oxygen on a monolayer of Rh on W(110) | PET-MAD (a learned potential) | O adsorption energy at 1/4 ML: -2.64 eV | O adsorption energy from 1/4 to 1/2 ML: -2.07 eV | O adsorption energy from 1/2 to 1 ML: -1.41 eV | upright O vibration at 1/4 ML: 404 cm⁻¹
O/Co(0001) | BEEF-vdW (VASP) | O adsorption energy at 1/4 ML: -2.58 eV | O adsorption energy from 1/4 to 1/2 ML: -1.56 eV | O adsorption energy from 1/2 to 1 ML: -0.812 eV | change in work function at 1/4 ML: 0.70 eV
oxygen on a monolayer of Pt on Ir(111) | HSE06 (VASP) | O adsorption energy at 1/4 ML: -0.637 eV | O adsorption energy from 1/4 to 1/2 ML: -0.044 eV | O adsorption energy from 1/2 to 1 ML: 1.32 eV | change in work function at 1/4 ML: 0.58 eV
O/Mo(110) (ε = -3%) | r²SCAN (VASP, four layers) | O adsorption energy at 1/4 ML: -4.35 eV | O adsorption energy from 1/4 to 1/2 ML: -3.97 eV | change in work function at 1/4 ML: -0.01 eV
oxygen on Rh(111) at +3.5% strain | the mean of r²SCAN and BEEF-vdW | O adsorption energy at 1/4 ML: -2.10 eV | O adsorption energy from 1/4 to 1/2 ML: -1.67 eV | O adsorption energy from 1/2 to 1 ML: -1.20 eV | energy of swapping the top two layers under oxygen: 0.00 eV/atom
O/Pd(111) | the mean of r²SCAN and BEEF-vdW | O adsorption energy at 1/4 ML: -1.40 eV | O adsorption energy from 1/4 to 1/2 ML: -0.629 eV | O adsorption energy from 1/2 to 1 ML: 0.646 eV | change in work function at 1/4 ML: 0.55 eV | upright O vibration at 1/4 ML: 450 cm⁻¹ | energy of swapping the top two layers under oxygen: 0.00 eV/atom
oxygen on a monolayer of Ir on Rh on Ir(111) | r²SCAN (our DFT code) | O adsorption energy at 1/4 ML: -1.61 eV | O adsorption energy from 1/4 to 1/2 ML: -1.42 eV | O adsorption energy from 1/2 to 1 ML: -0.58 eV | upright O vibration at 1/4 ML: 476 cm⁻¹
O* on the Au(111)-supported Ag monolayer with +2% applied strain | PET-MAD (a learned potential) | O adsorption energy at 1/4 ML: -1.55 eV | O adsorption energy from 1/4 to 1/2 ML: -0.393 eV | O adsorption energy from 1/2 to 1 ML: 0.84 eV | upright O vibration at 1/4 ML: 351 cm⁻¹
oxygen on a monolayer of Ag on Rh on Al(111) at -4.5% strain | PET-MAD (a learned potential) | O adsorption energy at 1/4 ML: -0.975 eV | O adsorption energy from 1/4 to 1/2 ML: 0.412 eV | O adsorption energy from 1/2 to 1 ML: 1.58 eV | upright O vibration at 1/4 ML: 446 cm⁻¹
O* on the Ag(111)-supported Ir monolayer with +3% applied strain | BEEF-vdW (Quantum ESPRESSO) | O adsorption energy at 1/4 ML: -3.53 eV | O adsorption energy from 1/4 to 1/2 ML: -2.02 eV | O adsorption energy from 1/2 to 1 ML: -1.61 eV | change in work function at 1/4 ML: -0.27 eV | upright O vibration at 1/4 ML: 271 cm⁻¹
O/Tc(0001) (ε = +6%) | PET-MAD (a learned potential) | O adsorption energy at 1/4 ML: -4.91 eV | O adsorption energy from 1/4 to 1/2 ML: -4.54 eV | O adsorption energy from 1/2 to 1 ML: -4.11 eV | upright O vibration at 1/4 ML: 481 cm⁻¹
O/Ir(111) (ε = +3%) | BEEF-vdW (VASP, free layers: 2, k points: 12, layers: 4) | O adsorption energy at 1/4 ML: -1.72 eV | O adsorption energy from 1/4 to 1/2 ML: -1.32 eV | O adsorption energy from 1/2 to 1 ML: -0.688 eV | change in work function at 1/4 ML: 0.10 eV | upright O vibration at 1/4 ML: 412 cm⁻¹
O/Ag(111) (ε = +0.7%) | PET-MAD (a learned potential) | O adsorption energy at 1/4 ML: -1.47 eV | O adsorption energy from 1/4 to 1/2 ML: -0.253 eV | O adsorption energy from 1/2 to 1 ML: 1.06 eV | upright O vibration at 1/4 ML: 363 cm⁻¹
oxygen on two atomic layers of lead supported on the (0001) face of scandium (strain +10.5%) | PET-MAD (a learned potential) | O adsorption energy at 1/4 ML: -2.73 eV | O adsorption energy from 1/4 to 1/2 ML: -2.84 eV | O adsorption energy from 1/2 to 1 ML: -2.35 eV | upright O vibration at 1/4 ML: 153 cm⁻¹
oxygen on a monolayer of W on W on V(110) | PET-MAD (a learned potential) | O adsorption energy at 1/4 ML: -4.65 eV | O adsorption energy from 1/4 to 1/2 ML: -4.76 eV | O adsorption energy from 1/2 to 1 ML: -4.16 eV | upright O vibration at 1/4 ML: 548 cm⁻¹
oxygen on W(110) at +2% strain | HSE06 (our DFT code) | O adsorption energy at 1/4 ML: -4.25 eV | O adsorption energy from 1/4 to 1/2 ML: -4.20 eV | change in work function at 1/4 ML: -0.02 eV
oxygen on Ru(0001) at -4% strain | PET-MAD (a learned potential) | O adsorption energy at 1/4 ML: -3.34 eV | O adsorption energy from 1/4 to 1/2 ML: -3.20 eV | O adsorption energy from 1/2 to 1 ML: -2.04 eV | upright O vibration at 1/4 ML: 540 cm⁻¹
O/Ni/Co/Ni(111) | r²SCAN (our DFT code) | O adsorption energy at 1/4 ML: -2.18 eV | O adsorption energy from 1/4 to 1/2 ML: -1.45 eV | O adsorption energy from 1/2 to 1 ML: 0.188 eV | change in work function at 1/4 ML: 0.90 eV | upright O vibration at 1/4 ML: 503 cm⁻¹
atomic oxygen on the Ir monolayer supported on Os(0001) | the mean of r²SCAN and BEEF-vdW | O adsorption energy at 1/4 ML: -1.47 eV | O adsorption energy from 1/4 to 1/2 ML: -1.21 eV | O adsorption energy from 1/2 to 1 ML: -0.258 eV | change in work function at 1/4 ML: 0.50 eV | upright O vibration at 1/4 ML: 491 cm⁻¹ | energy of swapping the top two layers under oxygen: -0.044 eV/atom
O/W(1 ML)/Os/W(110) system subjected to -2% strain | PET-MAD (a learned potential) | O adsorption energy at 1/4 ML: -5.89 eV | O adsorption energy from 1/4 to 1/2 ML: -4.74 eV | O adsorption energy from 1/2 to 1 ML: -4.59 eV | upright O vibration at 1/4 ML: 521 cm⁻¹
oxygen on Hf(0001) | HSE06 (VASP) | O adsorption energy at 1/4 ML: -6.48 eV | O adsorption energy from 1/4 to 1/2 ML: -6.30 eV | O adsorption energy from 1/2 to 1 ML: -5.55 eV | change in work function at 1/4 ML: -0.29 eV
O/Os(0001) (ε = -4%) | PET-MAD (a learned potential) | O adsorption energy at 1/4 ML: -3.04 eV | O adsorption energy from 1/4 to 1/2 ML: -2.85 eV | O adsorption energy from 1/2 to 1 ML: -2.14 eV | upright O vibration at 1/4 ML: 552 cm⁻¹
O/Ti(0001) (ε = +0.8%) | PET-MAD (a learned potential) | O adsorption energy at 1/4 ML: -7.23 eV | O adsorption energy from 1/4 to 1/2 ML: -7.13 eV | O adsorption energy from 1/2 to 1 ML: -6.36 eV | upright O vibration at 1/4 ML: 491 cm⁻¹
oxygen on a monolayer of Re on Ti(0001) at +2% strain | PET-MAD (a learned potential) | O adsorption energy at 1/4 ML: -6.08 eV | O adsorption energy from 1/4 to 1/2 ML: -4.79 eV | O adsorption energy from 1/2 to 1 ML: -3.24 eV | upright O vibration at 1/4 ML: 389 cm⁻¹